Simulation summary

1. a-SiO2 with an OH site density of 4.1 sites/nm², reaction O-H* + AlMe2(OiPr) → O-AlMe(OiPr)* + CH4 (AlMe2(OiPr) = isopropoxodimethylaluminium) at a full inhibitor layer of acetic acid (bound by AcOH + OH* → C2H3O2* + H2O; 3.4 per nm²), 1.45 nm² supercell: r2SCAN+rVV10 (remark: an unconfirmed saddle; one patch of a glass that a learned potential made; the slab has a lower form) Bader atomic charge of the O atom taking part in the reaction, at the transition state -1.53 e, Bader atomic charge of the H atom taking part in the reaction, at the transition state 0.44 e, Bader atomic charge of the Al atom taking part in the reaction, at the transition state 2.50 e, Bader atomic charge of the C atom taking part in the reaction, at the transition state -0.64 e
2. an isolated pair of neutral Se atoms, lowest electronic state found, spin-unrestricted: scalar-relativistic r2SCAN difference between the numbers of majority- and minority-spin electrons at 1.2 Å 2, difference between the numbers of majority- and minority-spin electrons at 1.3 Å 2, difference between the numbers of majority- and minority-spin electrons at 1.4 Å 2, difference between the numbers of majority- and minority-spin electrons at 1.5 Å 2, difference between the numbers of majority- and minority-spin electrons at 1.6 Å 2, difference between the numbers of majority- and minority-spin electrons at 1.8 Å 2
3. tetragonal GeO2, gallium substituting for germanium (GaGe): HSE (remark: the host's gap may be too narrow; not checked against measurements) charge-state transition level (0/−1) referenced to the VBM 0.23 eV, charge-state transition level (0/−1) under the CBM 3.57 eV
4. layered hexagonal (held flat) Al0.67Sc0.33N with Y on 8.33% of the cation sites, clamped to the wurtzite phase's (0001) plane at +1% biaxial strain, one quasi-random Al28Sc16Y4N48 cell: HSE06 on r2SCAN+rVV10 geometries (remark: not checked against measurements) VBM relative to the wurtzite film's VBM (anion-aligned) 1.18 eV, conduction band minimum relative to that of the wurtzite film, aligned at the anions -0.82 eV
5. reaction AlH(CH3)I(a) → Al(CH3)I(a) + H(a) on Al-terminated γ-TiAl(110): r2SCAN+rVV10//rev-vdW-DF2 (remark: this method puts whole depositions too far uphill; the slab's lower magnetic state isn't used) reaction energy with each species adsorbed separately -0.54 eV
6. AlH2(CH3)/Al3Sc(111) with mixed Al/Sc termination: detailed balance with unit sticking on rev-vdW-DF2 (remark: this method missed its lab check on binding energies; some starts fell apart, so it may be short-lived) log10 of the thermal desorption rate constant k_des in s⁻¹ at 200 °C -3.6, log10 of the thermal desorption rate constant k_des in s⁻¹ at 300 °C 0.0, log10 of the thermal desorption rate constant k_des in s⁻¹ at 400 °C 2.4
7. gas-phase reaction ZrCl3(OiPr) → ZrCl2(OiPr) + Cl: r2SCAN-D4//PBE0-D3(BJ) (remark: not checked against measurements) DH_298 (bond dissociation enthalpy) 490.1 kJ/mol
8. cyclo[C(CH2CH3)CH2CH2CH2CH] adsorbed on Ir(211): rev-vdW-DF2 minimum bond length from adsorbed-species carbon to surface iridium 2.15 Å, minimum bond length from adsorbed-species hydrogen to surface iridium 1.91 Å, longest C–C bond in the adsorbed species 1.54 Å, adsorbate C–H bond length 1.18 Å
9. bond scission of adsorbed OBO that gives BO* and O* on rhodium (111): optB88-vdW//rev-vdW-DF2 (remark: the same calculation in rev-vdW-DF2 missed its lab check) activation energy (E_a) relative to the adsorbed reactant state 1.46 eV
10. amorphous InGaZnO4 of low density (5.24 g/cm³), Zn atom (bonded to 3 O at 1.86 to 1.88 Å), defect-free, quenched sample 5: LAK on r2SCAN geometries (remark: such values missed their lab check; a learned potential made the glass) ⁶⁷Zn NQCC (C_Q) 56.9 MHz
11. Ni23B6 (Fm-3m): optB88-vdW//rev-vdW-DF2 (remark: not checked against measurements) heat of formation -0.17 eV per atom
12. CHCHCHCHC(ads) → CHCHCH(ads) + CHC(ads) on mixed-terminated (Al/Ir) IrAl(110): r2SCAN+rVV10//rev-vdW-DF2 (remark: not checked against measurements) reaction energy with each species adsorbed separately -0.22 eV
13. Cu_Ni substitutional defect at the coincidence interface between NiAl(110) and O-terminated SiO2(0001) (α-quartz), 1 solute per 1.74 nm², 15:8 surface unit cell match, twist angle 30°, SiO2 strain 2.9% and 0.8%: GGA-PBEsol (remark: the same calculation in r2SCAN missed its lab check; an idealized interface, with no sites tried inside the SiO2; the partner has distorted; the conductor would break within itself first; the fracture surfaces are metastable; the bare oxygen-rich face may have a lower form) ΔW_sep per solute atom (Rice-Wang), solute on the NiAl fracture surface, negative for embrittlement -0.08 eV
14. amorphous gallium-zinc oxide (1:5 Ga:Zn), O atom (bonded to 3 Zn; 3.39 Å from the defect) at an O vacancy holding two H (charge 0; as two H on metals; the missing O was bonded to 4 Zn; nearest metals Zn at 1.7 Å, Zn at 1.8 Å, Zn at 2.8 Å, Zn at 2.9 Å and Zn at 3.7 Å): r²SCAN (remark: not checked against measurements; a learned potential made the glass; with the core hole its sign may differ) initial-state chemical shift of the O 1s binding energy from its mean in the defect-free film -0.83 eV, initial-state O 1s core-level binding energy shift relative to the same atom in the defect-free structure 0.11 eV
15. gas-phase reaction TaO(OEt)3 → TaO(OEt)2 + OEt: a collision-limit estimate on CCSD(T)//PBE0-D3(BJ) (remark: not checked against measurements) log₁₀ of the upper-bound high-pressure-limit rate coefficient in s⁻¹ at 200 °C -33.7, log₁₀ of the upper-bound high-pressure-limit rate coefficient in s⁻¹ at 300 °C -24.3, log₁₀ of the upper-bound high-pressure-limit rate coefficient in s⁻¹ at 400 °C -17.7
16. antipolar Pbca phase of ZrO2 with Al and Nb substituted on 12.5% and 12.5% of the cation sites, respectively, cell and ions relaxed to zero stress, single Zr24Al4Nb4O64 SQS cell: r2SCAN+rVV10 (remark: not checked against measurements) ΔE relative to the polar Pca2_1 phase 28.5 meV per formula unit
17. HfO2/Si(001) interface with a nearby oxygen vacancy, 6.6 Å into amorphous HfO2 from interface 2, the lower (001) face of Si against HfO2, site bonded to 3 Hf: HSE (remark: one site in one model; a metastable level; this method missed its lab check; includes rebonding) vertical charge transition level above the Si VBM (charge 0 → +1) -0.05 eV, reorganisation energy released in charge state +1 after vertical charge transition from 0 1.17 eV, mass-weighted displacement ΔQ between charge states +1 and 0 10.3 amu^½ Å
18. NbAs (I4_1md): r²SCAN (remark: not checked against measurements) ballistic conductance per cross-sectional area of the bulk crystal for [100] transport at room temperature 0.0505 ×10¹⁵ S/m²
19. bare Ru(0001), tetrakis(ethylmethylamido)hafnium adsorbed on a full inhibitor layer of aniline (bound by aniline → C6H6N* + ½ H2; 1.9 per nm²), 1.57 nm² cell: transition-state theory on r2SCAN+rVV10 (remark: not checked against measurements; with estimated vibrations) Arrhenius E_des for intact molecular desorption at 250 °C 1.08 eV, log10 of the prefactor of molecular desorption in s⁻¹ at 250 °C 20.4, lg(k_des/s⁻¹), molecular desorption, T = 150 °C 7.5, lg(k_des/s⁻¹), molecular desorption, T = 250 °C 10.0, lg(k_des/s⁻¹), molecular desorption, T = 350 °C 11.7
20. c-In2O3, interstitial nitrogen atom (N_{i}), energetically preferred configuration in each charge state: HSE (remark: the supercell may bias an open shell's anisotropy; not checked against measurements) shift of the defect formation energy on -1.5% hydrostatic volume change, q = +2, Fermi level pinned at the valence band maximum 203 meV, shift of the defect formation energy on +1.5% hydrostatic volume change, q = +2, Fermi level pinned at the valence band maximum -201 meV, change in defect formation energy at -2% biaxial strain in the (001) plane, most favorable orientation, charge state +2, Fermi level at the VBM 150 meV, change in defect formation energy at +2% biaxial strain in the (001) plane, most favorable orientation, charge state +2, Fermi level at the VBM -407 meV, ΔE_form (-1% strain, uniaxial stress ∥ [110], q = +2, E_F at VBM, most stable orientation) -3 meV, ΔE_form (+1% strain, uniaxial stress ∥ [110], q = +2, E_F at VBM, most stable orientation) -83 meV
21. amorphous 4:2:3 indium-gallium-zinc oxide, O atom (bonded to 3 In; 3.93 Å from the defect) at an O vacancy holding one H (charge +1; as H on metal; the missing O was bonded to 1 In, 1 Ga and 2 Zn; nearest metals Zn at 1.9 Å, Zn at 2.0 Å, Ga at 2.9 Å, Ga at 3.0 Å and In at 3.7 Å): r²SCAN (remark: not checked against measurements; a learned potential made the glass; includes a lasting rearrangement of the glass; without the cell's charged background, about 0.2 eV higher per unit of positive charge; with the core hole its sign may differ) initial-state chemical shift of the O 1s binding energy from its mean in the defect-free film -0.07 eV, initial-state O 1s core-level binding energy shift relative to the same atom in the defect-free structure 0.18 eV
22. reaction CoCp(CO)2* + H* → Co(CO)2* + CpH* on Co(0001): r2SCAN+rVV10//rev-vdW-DF2 (remark: this method puts whole depositions too far uphill; its magnetic state may differ from rev-vdW-DF2's) reaction energy with each species adsorbed separately 0.67 eV
23. C (Fd-3m), isobaric, 8 GPa hydrostatic pressure: GGA-PBEsol length of lattice vector a 3.534 Å [measured: C (diamond, Fd-3m) at ambient pressure: a = 3.56 Å]
24. gas-phase dissociative ionization e⁻ + Mg(NMe2) → Mg + NMe2⁺ + 2 e⁻: r2SCAN-D4//ωB97X-D3(BJ) (remark: not checked against measurements; a ground state's spin is unsure; the ion is taken intact, though it has a lower isomer) thermochemical threshold at 0 K 9.95 eV